First-principles data

According to HSE06 on r2SCAN geometries, an O atom (bonded to 1 In, 1 Ga and 2 Zn; 2.89 Å from the defect) at interstitial H (charge -1; as H on metal; nearest metals Zn at 1.7 Å, Zn at 1.8 Å, Zn at 2.9 Å, In at 3.0 Å and Ga at 3.6 Å) in amorphous InGaZnO4 with a low mass density of 5.24 g cm⁻³ (remark: such values missed their lab check; a learned potential made the glass; usually not the lowest form at this charge; includes a lasting rearrangement of the glass) has an electric quadrupole coupling constant C_Q of the O-17 nucleus of -2.13 MHz.